Computed values

compound & space group & method & room-temperature resistivity [μΩ cm] \\
\hline
CsTi6Ge6Te6 & #69 & r2SCAN & 26 \\
DyCuAl & P-62m & r2SCAN & 36 \\
Sc2Tc3Si & P63/mmc & r2SCAN & 27 \\
Y2Cu3Zn8Al6 & R-3m & r2SCAN & 15 \\
ScMgZn2 & Fm-3m & r2SCAN & 10 \\
TbVB4 & #55 & PBEsol & 42 \\
TbAlB4 & #55 & r2SCAN & 12 \\
ScHfZnGa3Al10 & P4mm & r2SCAN & 19 \\
Hf3B2C2 & #166 & r2SCAN & 14 \\
NdB2C & #51 & r2SCAN & 17 \\
Zr2BeBN & R3m & r2SCAN & 14 \\
LiCuAl4 & #123 & r2SCAN & 10 \\